Q: What does rev-vdW-DF2 give for zirconium diselenide (Pca21)?
A: The electron effective mass m* is 1.29 m0.

Q: What does r²SCAN give for nickel metavanadate (Amm2) (remark: doubtful)?
A: The electron effective mass m* is 2.28 m0.

Q: What does HSE give for K4Mg4As2BiSb (I4mm)?
A: The electron effective mass m* is 0.15 m0.

Q: What does r²SCAN give for 2H-LiNbS2 (remark: doubtful)?
A: The electron effective mass m* is 0.70 m0.

Q: What does r²SCAN give for magnesium thioaluminate (I-42m)?
A: The electron effective mass m* is 0.44 m0.

Task: estimate the HLE16 result for RbK3Na2As2 (P3m1).
Answer: electron effective mass m* 0.24 m0

Task: estimate the r²SCAN result for Ca4Al3GaO10 (Cm).
Answer: electron effective mass m* 0.47 m0

Q: What does HSE06+D3(BJ) give for Sb6S4Te5 (Cm) (remark: doubtful: the result may have an error that comes from the set-up or the analysis)?
A: The electron effective mass m* is 0.19 m0.